We ran hybrid DFT (HSE06) on In7Te10 [R32, rhombohedral] and found that its HSE06 Fermi surface complexity factor for electrons is 1.1, its smallest principal electron effective mass (HSE06) is 0.39 m_e, its largest principal electron effective mass (HSE06) is 0.44 m_e, its minimum vertical separation between the two lowest conduction bands near the CBM (HSE06) is 0.05 eV, its assured electron complexity factor (HSE06) is 1 and its assured DOS mass md* for electrons from HSE06 is 0.37 m_e.
We ran hybrid DFT (HSE06) on thortveitite-type In2Si2O7 and found that its HSE06 Fermi surface complexity factor for electrons is 1, its smallest principal electron effective mass (HSE06) is 0.37 m_e, its largest principal electron effective mass (HSE06) is 0.43 m_e, its assured electron complexity factor (HSE06) is 1, its assured DOS mass md* for electrons from HSE06 is 0.39 m_e and its minimum vertical separation between the two lowest conduction bands near the CBM (HSE06, up to 5 eV) is 3.53 eV.
When wurtz-stannite CdAg2SiS4 is calculated with hybrid DFT (HSE06), the HSE06 Fermi surface complexity factor for electrons is 1, the smallest principal electron effective mass (HSE06) is 0.23 m_e, the largest principal electron effective mass (HSE06) is 0.26 m_e, the minimum vertical separation between the two lowest conduction bands near the CBM (HSE06) is 1.16 eV, the assured electron complexity factor (HSE06) is 1 and the assured DOS mass md* for electrons from HSE06 is 0.23 m_e.
We ran hybrid DFT (HSE06) on Zn2MgSe3 [Cc, monoclinic] and found that its HSE06 Fermi surface complexity factor for electrons is 1, its smallest principal electron effective mass (HSE06) is 0.17 m_e, its largest principal electron effective mass (HSE06) is 0.17 m_e, its minimum vertical separation between the two lowest conduction bands near the CBM (HSE06) is 1.21 eV, its assured electron complexity factor (HSE06) is 1 and its assured DOS mass md* for electrons from HSE06 is 0.16 m_e.
When Zn3K2Se4 [Ibam, orthorhombic] is calculated with hybrid DFT (HSE06), the HSE06 Fermi surface complexity factor for electrons is 1, the smallest principal electron effective mass (HSE06) is 0.21 m_e, the largest principal electron effective mass (HSE06) is 0.23 m_e, the minimum vertical separation between the two lowest conduction bands near the CBM (HSE06) is 1.02 eV, the assured electron complexity factor (HSE06) is 0.96 and the assured DOS mass md* for electrons from HSE06 is 0.22 m_e.
We ran hybrid DFT (HSE06) on In2BaTe4 [Cccm, orthorhombic] and found that its HSE06 Fermi surface complexity factor for electrons is 0.9, its smallest principal electron effective mass (HSE06) is 0.27 m_e, its largest principal electron effective mass (HSE06) is 0.34 m_e, its minimum vertical separation between the two lowest conduction bands near the CBM (HSE06) is 0.80 eV, its assured electron complexity factor (HSE06) is 0.9 and its assured DOS mass md* for electrons from HSE06 is 0.30 m_e.
We ran hybrid DFT (HSE06) on orthorhombic ZnSiN2 [Pna21] and found that its HSE06 Fermi surface complexity factor for electrons is 1, its smallest principal electron effective mass (HSE06) is 0.34 m_e, its largest principal electron effective mass (HSE06) is 0.39 m_e, its minimum vertical separation between the two lowest conduction bands near the CBM (HSE06) is 1.9 eV, its assured electron complexity factor (HSE06) is 1 and its assured DOS mass md* for electrons from HSE06 is 0.35 m_e.
We ran hybrid DFT (HSE06) on GaZn2CuS4 [I-42m, tetragonal] and found that its HSE06 Fermi surface complexity factor for electrons is 1, its smallest principal electron effective mass (HSE06) is 0.21 m_e, its largest principal electron effective mass (HSE06) is 0.21 m_e, its minimum vertical separation between the two lowest conduction bands near the CBM (HSE06) is 0.91 eV, its assured electron complexity factor (HSE06) is 1 and its assured DOS mass md* for electrons from HSE06 is 0.20 m_e.
When In2ZnGeAs4 [I-42m, tetragonal] is calculated with hybrid DFT (HSE06), the HSE06 Fermi surface complexity factor for electrons is 0.9, the smallest principal electron effective mass (HSE06) is 0.05 m_e, the largest principal electron effective mass (HSE06) is 0.05 m_e, the minimum vertical separation between the two lowest conduction bands near the CBM (HSE06) is 1.27 eV, the assured electron complexity factor (HSE06) is 0.9 and the assured DOS mass md* for electrons from HSE06 is 0.04 m_e.
When Al2Si2O7 [C2/c, monoclinic] is calculated with hybrid DFT (HSE06), the HSE06 Fermi surface complexity factor for electrons is 1, the smallest principal electron effective mass (HSE06) is 0.44 m_e, the largest principal electron effective mass (HSE06) is 0.44 m_e, the minimum vertical separation between the two lowest conduction bands near the CBM (HSE06) is 2.14 eV, the assured electron complexity factor (HSE06) is 1 and the assured DOS mass md* for electrons from HSE06 is 0.43 m_e.
We ran hybrid DFT (HSE06) on GaZnAgSe3 [Cm, monoclinic] and found that its HSE06 Fermi surface complexity factor for electrons is 0.9, its smallest principal electron effective mass (HSE06) is 0.12 m_e, its largest principal electron effective mass (HSE06) is 0.15 m_e, its minimum vertical separation between the two lowest conduction bands near the CBM (HSE06) is 1.89 eV, its assured electron complexity factor (HSE06) is 0.9 and its assured DOS mass md* for electrons from HSE06 is 0.13 m_e.
When AlCuTe2 [I-42d, tetragonal] is calculated with hybrid DFT (HSE06), the HSE06 Fermi surface complexity factor for electrons is 3.5, the smallest principal electron effective mass (HSE06) is 0.35 m_e, the largest principal electron effective mass (HSE06) is 0.49 m_e, the minimum vertical separation between the two lowest conduction bands near the CBM (HSE06) is 0.00 eV, the assured electron complexity factor (HSE06) is 1.1 and the assured DOS mass md* for electrons from HSE06 is 0.33 m_e.
When S4N2 [P42nm] is calculated with hybrid DFT (HSE06), the HSE06 Fermi surface complexity factor for electrons is 1, the smallest principal electron effective mass (HSE06) is 1.21 m_e, the largest principal electron effective mass (HSE06) is 2.58 m_e, the minimum vertical separation between the two lowest conduction bands near the CBM (HSE06) is 0.35 eV, the assured electron complexity factor (HSE06) is 1 and the assured DOS mass md* for electrons from HSE06 is 1.48 m_e.
When AgIn2PSe2 [I-4m2] is calculated with hybrid DFT (HSE06), the HSE06 Fermi surface complexity factor for electrons is 0.9, the smallest principal electron effective mass (HSE06) is 0.09 m_e, the largest principal electron effective mass (HSE06) is 0.11 m_e, the minimum vertical separation between the two lowest conduction bands near the CBM (HSE06) is 1.69 eV, the assured electron complexity factor (HSE06) is 0.9 and the assured DOS mass md* for electrons from HSE06 is 0.09 m_e.
When SnTl4Se4 [P21/c, monoclinic] is calculated with hybrid DFT (HSE06), the HSE06 Fermi surface complexity factor for electrons is 3.5, the smallest principal electron effective mass (HSE06) is 0.40 m_e, the largest principal electron effective mass (HSE06) is 1.53 m_e, the minimum vertical separation between the two lowest conduction bands near the CBM (HSE06) is 0.00 eV, the assured electron complexity factor (HSE06) is 3.5 and the assured DOS mass md* for electrons from HSE06 is 1.45 m_e.
When AlTlTe2 [I4/mcm, tetragonal] is calculated with hybrid DFT (HSE06), the HSE06 Fermi surface complexity factor for electrons is 1, the smallest principal electron effective mass (HSE06) is 0.43 m_e, the largest principal electron effective mass (HSE06) is 0.43 m_e, the minimum vertical separation between the two lowest conduction bands near the CBM (HSE06) is 1.78 eV, the assured electron complexity factor (HSE06) is 1 and the assured DOS mass md* for electrons from HSE06 is 0.42 m_e.